{"formula": "Ge", "sg": "Fd-3m", "case": "Co on Ge's site at the 30° Shockley partial, Burgers vector 1/6⟨112⟩, line along ⟨110⟩, glide plane (111), core structure: glide set, with its core atoms paired along the line, one defect per 16.1 Å of line", "xc": "r2SCAN", "shortest interatomic distance from Co in the bulk crystal (charge state -2) [Å]": 2.32, "net charge on the cobalt atom from Löwdin population analysis, for the bulk defect with total charge -2 [e]": 0.74, "Hirshfeld-projected atomic moment of cobalt in the bulk for defect charge -2 [μ_B]": 1.98}
{"formula": "added Co atom in a-Al2O3", "case": "total cell charge +1, mean over cells of the lowest-energy site", "xc": "r2SCAN", "remark": "this method missed its lab check; a learned potential made the glass", "dNN of Co [Å]": 1.95}
{"formula": "added Co atom in a-HfSiO4", "case": "total cell charge +2, mean over cells of the lowest-energy site", "xc": "r2SCAN", "remark": "this method missed its lab check; a learned potential made the glass", "dNN of Co [Å]": 1.98}
{"formula": "added Co atom in a-HfO2", "case": "total cell charge -1, mean over cells of the lowest-energy site", "xc": "r2SCAN", "remark": "this method missed its lab check; a learned potential made the glass", "dNN of Co [Å]": 1.89}